Computed values

| Crystal | Symmetry | Case | Method | Result |
|---|---|---|---|---|
| LaScP | I4/mmm | - | HSE06 | average DOS within approximately ±0.2 eV of the Fermi level 0.753 states/eV per atom |
| rhombohedral Cl6 Na2 Ru1 | R-3, #148 | on the lattice of Na2RuBr6 | rVV10 | average DOS within approximately ±0.2 eV of the Fermi level 0.734 states/eV per atom; spin polarization ratio near the Fermi energy -100 %; largest on-site spin moment 1.391 μB |
| BAl3Sb4 | R3m | at 0.5 GPa | LDA | average DOS within approximately ±0.2 eV of the Fermi level 0.034 states/eV per atom |
| hexagonal Ge2 Pt6 Si1 | P-62m, #189 | - | WC | average DOS within approximately ±0.2 eV of the Fermi level 0.216 states/eV per atom |